| Formula | Space group | System | Theory | Remark | Result | lab value |
|---|---|---|---|---|---|---|
| Sr2Cu(PO4)2 | C2/m | - | DFT-r2SCAN | - | heat of formation -2.7 eV/atom | - |
| Rb2Zn3TeS3 | P2_1/c | - | HSEsol | - | heat of formation -1.0 eV/atom | - |
| La2Pt7 | R-3m | no spin | DFT-r2SCAN | - | volume 19 Å³/atom | - |
| NaTaN2 | R-3m | - | r2SCANh | - | volume 12 Å³/atom | - |
| NaCoVSiO6 | C2 | - | r2SCAN+U | the magnetic order is undecided | magnetic moment per atom 0.3 μ_B/atom | - |
| TlInF4 | Cmcm | - | PET-MAD, harmonic (on a structure that the potential relaxed and DFT didn't) | - | wavenumber of the lowest-lying q = 0 optical phonon computed with an ML potential (negative for an unstable mode) 17 cm^-1; ω_max(Γ) (MLIP, no LO-TO splitting) 548 cm^-1; minimum phonon frequency over cell-doubling q-points with a machine-learned interatomic potential (negative values denote imaginary frequencies) 21 cm^-1; MLIP minimum phonon frequency ω_min (negative if imaginary, otherwise 0) 0 cm^-1; phonon ω_max (MLIP) 579 cm^-1; average phonon frequency from a machine-learning interatomic potential 205 cm^-1 | - |
| MgTiCo2 | Fm-3m | - | DFT-PBE | - | magnetic moment per atom 0.0 μ_B/atom | - |
| ZnMn3Se4 | Pmn2_1 | - | DFT-r2SCAN | - | magnetic moment per atom 0.0 μ_B/atom | - |
| BaPdO3 | P6_3/mmc | - | DFT-PBE | - | heat of formation -1.4 eV/atom | - |
| Fe5Rh2Ga | I-4m2 | - | DFT-r2SCAN | - | crystallographic density D_x 9.07 g cm⁻³; energy of cohesion 4.86 eV/atom; N(E_F) 0.422 per eV per atom | - |
| K2Ag2SnTe4 | Ibam | - | DFT-r2SCAN | - | crystallographic density D_x 4.94 g cm⁻³; signed distance to the hull of all other phases (positive above) 7 meV per atom; energy of cohesion 2.79 eV/atom | K2Ag2SnTe4 (tetragonal): density = 5.417 g/cm³ (single crystal, calculated from X-ray cell) |
| Cs2CuMoF6 | Fm-3m | - | r2SCAN+U | - | maximum atomic magnetic moment μ_max 1.78 Bohr magnetons; net magnetization 0.00 T; energy by which FM order is favored over the best competing order -1 meV per magnetic atom | - |